Simulation summary

| compound | case | theory | remark | E − E_wz [meV per formula unit] |
|---|---|---|---|---|
| Mg+Si co-substituted Al0.75Sc0.25N in the zinc blende structure (cation site fractions: Mg 8.33%, Si 8.33%) | relaxed lattice parameters and positions (zero stress), one Al28Sc12Si4Mg4N48 SQS, no configurational averaging | DFT-LDA | not checked against measurements | 106.9 |
| cubic (B1) Al0.75Sc0.25N with 4.17% cation-site Si and 4.17% anion-site C substitution | relaxed lattice parameters and positions (zero stress), one Al34Sc12Si2C2N46 SQS, no configurational averaging | r²SCAN | the same calculation in r2SCAN+rVV10 missed its lab check | 252.0 |
| Zn+Sn co-substituted GaN in the zinc blende structure (cation site fractions: Zn 4.17%, Sn 4.17%) | relaxed lattice parameters and positions (zero stress), one Ga44Zn2Sn2N48 SQS, no configurational averaging | r²SCAN | not checked against measurements | 20.9 |
| beryllium and titanium co-doped AlN, hexagonal BN-like polymorph with planarity enforced, 12.5% and 12.5% of cation sites respectively | relaxed lattice parameters and positions (zero stress), one Al36Be6Ti6N48 SQS, no configurational averaging | r²SCAN | not checked against measurements | 155.7 |